Compound; Space group; Theory; Shortest distance from Zn to its first shell of neighbours [Å]; Longest distance from Zn to its first shell of neighbours [Å]
Zn2SrF6; C2/m; r2SCAN meta-GGA; 1.959; 2.122
Sr5CaAg4Zn2; C2/m; r2SCAN meta-GGA; 3.330; 3.349
ordered Sr0.5Ca0.5YAu2Zn2; C2/m; r2SCAN meta-GGA; 2.591; 2.621